First-principles data

[DFT-PBEsol] Nb₃Ru₂Cu (#123) (remark: doubtful: the cell is unstable against strain in DFT): elastic constant C11 = 178.6 GPa, elastic constant C12 = 303.0 GPa, elastic constant C13 = 197.6 GPa, elastic constant C33 = 296.4 GPa, elastic constant C44 = 75.41 GPa
[MACE-MPA-0 (machine-learned potential)] Hf₂Au₃Zn (#99): elastic constant C11 = 127.6 GPa, elastic constant C12 = 134.9 GPa, elastic constant C13 = 123.3 GPa, elastic constant C33 = 193.7 GPa, elastic constant C44 = 19.87 GPa
[PET-OMAD-S (machine-learned potential)] AuCd₂Ga (#160): elastic constant C11 = 77.53 GPa, elastic constant C12 = 74.97 GPa, elastic constant C13 = 46.21 GPa, elastic constant C33 = 72.58 GPa, elastic constant C44 = 1.87 GPa
[EAM (force field)] TaAuAg (#129): elastic constant C11 = 188.3 GPa, elastic constant C12 = 34.40 GPa, elastic constant C13 = 100.9 GPa, elastic constant C33 = 134.0 GPa, elastic constant C44 = 38.67 GPa
[DFT-PBEsol] RhCuAl (P-3m1) (remark: doubtful: the cell is unstable against strain in DFT): elastic constant C11 = 293.8 GPa, elastic constant C12 = 158.5 GPa, elastic constant C13 = 104.1 GPa, elastic constant C33 = 351.1 GPa, elastic constant C44 = 11.30 GPa
[SevenNet-0 (machine-learned potential)] CsYS₂O₈ (#164): elastic constant C11 = 55.70 GPa, elastic constant C12 = 38.46 GPa, elastic constant C13 = 11.81 GPa, elastic constant C33 = 21.54 GPa, elastic constant C44 = -15.90 GPa
[PET-MAD-S 1.6 (machine-learned potential)] YGaAs₂ (#115) (remark: doubtful: the cell is unstable against strain in DFT): elastic constant C11 = 84.85 GPa, elastic constant C12 = 23.78 GPa, elastic constant C13 = 46.78 GPa, elastic constant C33 = 92.70 GPa, elastic constant C44 = -30.96 GPa
[SevenNet-0 (machine-learned potential)] KPbIrH₆ (#216): elastic constant C11 = 48.80 GPa, elastic constant C12 = 22.54 GPa, elastic constant C44 = -37.03 GPa
[DFT-PBEsol] NaAgBr6 (R-3) (remark: doubtful: the cell is unstable against strain in DFT): elastic constant C11 = 9.82 GPa, elastic constant C12 = 31.56 GPa, elastic constant C13 = 14.68 GPa, elastic constant C33 = 22.39 GPa, elastic constant C44 = 3.54 GPa
[DFT-PBEsol] TaNi₂Cu (#123) (remark: doubtful: the cell is unstable against strain in DFT): elastic constant C11 = 186.7 GPa, elastic constant C12 = 222.1 GPa, elastic constant C13 = 205.3 GPa, elastic constant C33 = 267.8 GPa, elastic constant C44 = 71.97 GPa
[DFT (LDA)] Na₂ScGaS₄ (#82): elastic constant C11 = 71.34 GPa, elastic constant C12 = 34.18 GPa, elastic constant C13 = 32.35 GPa, elastic constant C33 = 23.63 GPa, elastic constant C44 = 12.23 GPa
[PET-OMAD-S (machine-learned potential)] LaRhPb₃ (#107): elastic constant C11 = 87.56 GPa, elastic constant C12 = 49.18 GPa, elastic constant C13 = 54.01 GPa, elastic constant C33 = 81.22 GPa, elastic constant C44 = -17.12 GPa
[DFT-PBEsol] LaScCu₂O₂Te₂ (#99) (remark: doubtful: the cell is unstable against strain in DFT): elastic constant C11 = 157.1 GPa, elastic constant C12 = 47.83 GPa, elastic constant C13 = 56.43 GPa, elastic constant C33 = 103.0 GPa, elastic constant C44 = -8.09 GPa
[PET-MAD-S 1.6 (machine-learned potential)] CsBa2O6At (R-3): elastic constant C11 = 86.14 GPa, elastic constant C12 = 45.84 GPa, elastic constant C13 = 21.25 GPa, elastic constant C33 = 69.64 GPa, elastic constant C44 = 6.60 GPa
[PET-OMAD-S (machine-learned potential)] Sb₂AlNAs₂ (#156): elastic constant C11 = 92.72 GPa, elastic constant C12 = 59.24 GPa, elastic constant C13 = 21.96 GPa, elastic constant C33 = 38.92 GPa, elastic constant C44 = -29.45 GPa
[PET-OMat-S (machine-learned potential)] CoPdCu₂In (#156) (remark: not the ground state): elastic constant C11 = 136.9 GPa, elastic constant C12 = 106.7 GPa, elastic constant C13 = 68.92 GPa, elastic constant C33 = 186.1 GPa, elastic constant C44 = 32.45 GPa
[DFT-PBEsol] LaRh₂Li₄ (#139) (remark: doubtful: the cell is unstable against strain in DFT): elastic constant C11 = 43.46 GPa, elastic constant C12 = 80.22 GPa, elastic constant C13 = 51.89 GPa, elastic constant C33 = 122.8 GPa, elastic constant C44 = -6.53 GPa
[PET-MAD-S 1.6 (machine-learned potential)] CdTaN2 (I41/amd): elastic constant C11 = 386.5 GPa, elastic constant C12 = 191.0 GPa, elastic constant C13 = 114.2 GPa, elastic constant C33 = 267.6 GPa, elastic constant C44 = -15.34 GPa
[SevenNet-0 (machine-learned potential)] WZnAl₂ (#119): elastic constant C11 = 167.3 GPa, elastic constant C12 = 192.3 GPa, elastic constant C13 = 149.8 GPa, elastic constant C33 = 265.6 GPa, elastic constant C44 = 50.16 GPa
[DFT-PBEsol] KDyTe₂ (#166): elastic constant C11 = 50.40 GPa, elastic constant C12 = 15.89 GPa, elastic constant C13 = 19.39 GPa, elastic constant C33 = 45.08 GPa, elastic constant C44 = 19.49 GPa, νH = 0.268
[DFT-PBEsol] K2NaPO4 (I-4) (remark: doubtful: the cell is unstable against strain in DFT): elastic constant C11 = 98.71 GPa, elastic constant C12 = 14.03 GPa, elastic constant C13 = 36.35 GPa, elastic constant C33 = 46.65 GPa, elastic constant C44 = -75.93 GPa
[EAM (force field)] MoNiAl₂ (#225): elastic constant C11 = 62.73 GPa, elastic constant C12 = 93.29 GPa, elastic constant C44 = 35.75 GPa
[optPBE-vdW] NaMg₄PAs₂ (#123) (remark: doubtful: the cell is unstable against strain in DFT): elastic constant C11 = 87.07 GPa, elastic constant C12 = 13.60 GPa, elastic constant C13 = 7.89 GPa, elastic constant C33 = 51.83 GPa, elastic constant C44 = -17.58 GPa
[MACE-MPA-0 (machine-learned potential)] PbHgSnS₃ (#156) (remark: doubtful: the cell is unstable against strain in DFT): elastic constant C11 = -6.98 GPa, elastic constant C12 = 110.7 GPa, elastic constant C13 = 30.60 GPa, elastic constant C33 = 53.73 GPa, elastic constant C44 = -92.72 GPa